Benchmark for CaTiO3 (Pm-3m)

### Lattice constant a
| source | value | notes |
|---|---|---|
| DFT (PBE) | 3.888 Å | calculated |
| expt. | 3.897 Å | cubic perovskite, high-temperature phase, above about 1400 C |
| expt. | 3.85 Å | cubic perovskite, pseudocubic |
| expt. | 3.81 Å | perovskite (E2_1), indexed as cubic perovskite type |